{"formula": "LiICl4", "sg": "P21/c, monoclinic", "xc": "r2SCAN meta-GGA", "bandgap (r2SCAN, SOC not included) [eV]": 2.37}